First-principles data

We ran HSE06+D3(BJ) on monoclinic C₂CdN₂Se₂ (C2/m) (pressure: 0.5 GPa) and found that its calculated band gap is 2.10 eV.
We ran OFR2 on tetragonal lanthanum platinum palladium boride La₂Pt₂Pd₄B (I4/mmm) (+2% biaxial strain parallel to (001)) and found that its calculated band gap is 0.00 eV.
We ran r²SCAN0 on tetragonal VBi₂AsO₈ (I4̄) and found that its calculated band gap is 4.60 eV.
We ran rSCAN on SrBa3Ti4O12 (Amm2) and found that its calculated band gap is 2.22 eV.
We ran HSE on orthorhombic Al₅RhNiCo₂Ru (Amm2) and found that its calculated band gap is 0.00 eV.
When monoclinic YBi₂S₄Cl (C2/m) (pressure: 1.5 GPa) is calculated with HSE, the calculated band gap is 2.51 eV.
When rhombohedral MgHg₃STe₃ (R3m) is calculated with AM05, the calculated band gap is 0.00 eV.
We ran PBEsol+SOC on Sr2OsBiO6 (R-3) and found that its calculated band gap is 0.00 eV.